Simulation summary

crystal	space group	system	method	result
SrHg2InSb	C2/m	-	HSE06 hybrid DFT	density of states within about 0.4 eV of the Fermi energy 0.189 states/eV per atom
tetragonal Fe2B	I4/mcm	Ga substituting for Fe, 1 in 16	r²SCAN+rVV10	density of states within about 0.4 eV of the Fermi energy 0.462 states/eV per atom; spin polarisation near the Fermi level -44.60 %; total spin moment per cell 33.64 Bohr magnetons; maximum spin magnetic moment on a single atom 2.547 Bohr magnetons